Simulation summary

amorphous 1:3:2 indium-gallium-zinc oxide, Ga atom (with a share of the trapped electrons; neighbours O at 1.89, 1.91, 2.04 and 2.10 Å; nearest metal Ga at 2.45 Å; 2.42 Å from the defect) at interstitial H (charge -1; as a hydroxyl; nearest metals Ga at 2.4 Å, Zn at 2.7 Å, Ga at 2.9 Å, In at 3.1 Å and In at 3.2 Å) | LAK ΔSCF on r2SCAN geometries (remark: not checked against measurements; a learned potential made the glass; metals trap two of the electrons, and in HSE06 such forms are almost never as stable as charge +1; includes a lasting rearrangement of the glass; without the cell's charged background, about 0.2 eV higher per unit of positive charge) | Ga 2p binding energy relative to the average for gallium in the defect-free film -0.32 eV
GaN, Ge-for-N substitution, charge -1, atom: Ga with 3 N at 1.96 Å and 1 Ge at 2.21 Å, 2.2 Å from the defect | PBEsol ΔSCF on r2SCAN geometries (remark: such values missed their lab check, which had only other elements) | Ga 2p XPS chemical shift relative to the defect-free host -0.91 eV
amorphous 1:1:4 indium-gallium-zinc oxide, Ga atom (neighbours O at 1.84, 1.84 and 1.87 Å; H at 1.61 Å; nearest metal Zn at 3.19 Å; 1.61 Å from the defect) at an O vacancy holding two H (charge 0; as two H on metals; the missing O was bonded to 2 Ga and 1 Zn; nearest metals Zn at 1.9 Å, Ga at 1.9 Å, Ga at 2.1 Å, Ga at 3.0 Å and Ga at 3.1 Å) | r2SCAN ΔSCF (remark: not checked against measurements; a learned potential made the glass; includes a lasting rearrangement of the glass) | Ga 2p binding energy relative to the average for gallium in the defect-free film -0.14 eV
Al2O3 on the As-terminated (001) face of In0.5Ga0.5As, Ga atom (bonded to 1 O at 1.93 Å and 3 As at 2.43 to 2.61 Å; bonded to the added O; 2.1 Å into the In0.5Ga0.5As from the interface) at O on As's site with added H (charge +2; 3.0 Å into the In0.5Ga0.5As from the interface) in a stack | HSE06 ΔSCF (remark: atoms' shifts narrowly missed their lab check; one small model of the interface; the alloy is an ordered stand-in) | Ga 2p core-level shift (CLS) referenced to the same atom in the defect-free cell 0.67 eV
amorphous InGaZnO4 with a low mass density of 5.24 g cm⁻³, Ga atom (neighbours O at 1.91, 1.92, 1.95 and 2.12 Å; H at 1.57 Å; nearest metal Zn at 2.89 Å; 1.57 Å from the defect) at an O vacancy holding one H (charge -1; as H on metal; the missing O was bonded to 2 Ga and 1 Zn; nearest metals Zn at 1.5 Å, Ga at 1.7 Å, Ga at 2.1 Å, In at 3.3 Å and In at 3.8 Å) | LAK ΔSCF on r2SCAN geometries (remark: not checked against measurements; a learned potential made the glass; metals trap two of the electrons, and in HSE06 such forms are almost never as stable as charge +1; without the cell's charged background, about 0.2 eV higher per unit of positive charge) | Ga 2p binding energy relative to the average for gallium in the defect-free film -0.34 eV
amorphous Ga-Zn-O with Ga:Zn = 5:1, Ga atom (with a share of the trapped electrons; neighbours O at 1.83, 1.93 and 1.94 Å; nearest metal Ga at 2.58 Å; 1.51 Å from the defect) at an O vacancy (charge 0; the missing O was bonded to 3 Ga; nearest metals Ga at 1.4 Å, Ga at 1.5 Å, Ga at 2.1 Å, Ga at 3.2 Å and Ga at 3.3 Å) | HSE06 ΔSCF on r2SCAN geometries (remark: not checked against measurements; a learned potential made the glass) | Ga 2p binding energy relative to the average for gallium in the defect-free film -0.52 eV
amorphous 3:2:1 indium-gallium-zinc oxide, Ga atom (neighbours O at 1.85, 1.85 and 1.89 Å; H at 1.60 Å; nearest metal Ga at 3.03 Å; 1.6 Å from the defect) at an O vacancy holding one H (charge +1; as H on metal; the missing O was bonded to 2 In, 1 Ga and 1 Zn; nearest metals Ga at 1.9 Å, Zn at 2.5 Å, In at 2.7 Å, In at 3.1 Å and In at 3.6 Å) | HSE06 ΔSCF on r2SCAN geometries (remark: not checked against measurements; a learned potential made the glass; without the cell's charged background, about 0.2 eV higher per unit of positive charge) | Ga 2p binding energy relative to the average for gallium in the defect-free film -0.13 eV
β-Ga2O3, N-for-O substitution neighboring a vacancy on the O sublattice, charge +1, on the Ga site with 4 O at 1.84 to 1.87 Å, the O site with 4 Ga at 1.87 to 2.08 Å and the O site with 4 Ga at 1.87 to 2.08 Å, atom: Ga with 4 O at 1.87 to 2.17 Å and 1 N at 1.94 Å, 1.9 Å from the defect | HSE06 ΔSCF on r2SCAN geometries (remark: such values missed their lab check, which had only other elements) | Ga 2p core-level shift relative to the same site in the perfect crystal 0.19 eV | Ga 2p BE shift referenced to the mean over Ga sites in the pristine host 0.15 eV
amorphous 2:3:1 indium-gallium-zinc oxide, Ga atom (neighbours O at 1.82, 1.84, 1.85 and 1.90 Å; nearest metal Ga at 3.11 Å), quenched structure 1, no defects | LAK ΔSCF on r2SCAN geometries (remark: not checked against measurements; a learned potential made the glass) | Ga 2p binding energy relative to the average for gallium in the defect-free film -0.17 eV
amorphous 2:2:1 indium-gallium-zinc oxide, Ga atom (with a share of the trapped electrons; neighbours O at 1.87, 1.89 and 1.94 Å; nearest metal In at 2.65 Å; 4.68 Å from the defect) at interstitial H (charge -1; as a hydroxyl; nearest metals Ga at 2.3 Å, In at 2.5 Å, In at 2.7 Å, In at 2.9 Å and Zn at 3.2 Å) | r2SCAN ΔSCF (remark: not checked against measurements; a learned potential made the glass; metals trap two of the electrons, and in HSE06 such forms are almost never as stable as charge +1; without the cell's charged background, about 0.2 eV higher per unit of positive charge) | Ga 2p binding energy relative to the average for gallium in the defect-free film -0.41 eV
epitaxial Al0.25Ga0.75N on GaN(0001) with no misfit strain relaxation, Ga atom (bonded to 4 N at 1.89 to 2.32 Å and 1 H at 1.94 Å; bonded to the added H; 6.0 Å into the Al0.25Ga0.75N from the interface at the Ga face (0001) of GaN) at interstitial H (charge +1; 4.9 Å into the Al0.25Ga0.75N from the interface at the N face (000-1) of GaN) in a stack | HSE06 ΔSCF (remark: atoms' shifts narrowly missed their lab check; one small model of the interface; the alloy is an ordered stand-in) | Ga 2p core-level shift (CLS) referenced to the same atom in the defect-free cell 1.12 eV
amorphous 10:1:1 indium-gallium-zinc oxide, Ga atom (neighbours O at 1.82, 1.82, 1.89 and 1.89 Å; nearest metal In at 3.04 Å), quenched structure 1, no defects | LAK ΔSCF on r2SCAN geometries (remark: not checked against measurements; a learned potential made the glass) | Ga 2p binding energy relative to the average for gallium in the defect-free film 0.43 eV